Simulation summary

With PBEsol, we obtain for K4Li3AgSe4 (I-42m) a compression modulus of 28 GPa.

Calculations on monoclinic Ca4Ag4BiSb3 (#6) with PBEsol0 yield a calculated Eg of 0.90 eV.